DFT results

DD-PBE0 on HSE06 geometries predicts that Ir incorporated on the Si sublattice (Ir_Si) in beta-silicon nitride [P6₃/m] (net charge -1, S = 1 spin state, roughly Cs-symmetric) (remark: the ground state is unsure) has a combined contribution of all iridium atoms to the net spin magnetisation of 1.21 electrons, a combined contribution of all nitrogen atoms to the net spin magnetisation of 0.65 electrons and a combined contribution of all silicon atoms to the net spin magnetisation of 0.13 electrons.